Simulation summary

CHCHO(ads) → C2H2(ads) + O(ads) on the Rh(100) surface was studied in harmonic transition-state theory on RPBE//rev-vdW-DF2, where its 200 °C forward rate constant, log10(k/s⁻¹) equals 1.3, its 300 °C forward rate constant, log10(k/s⁻¹) equals 3.3, its 400 °C forward rate constant, log10(k/s⁻¹) equals 4.8 and its log10 of the backward rate constant in site⁻¹ s⁻¹ at 300 °C and unit coverages equals -0.2.